| Compound | Symmetry | Method | Formation enthalpy [eV per atom] |
|---|---|---|---|
| Ni₇Zn₅B₃ (nickel zinc boride) | #51 | DFT-PBE | -0.2 |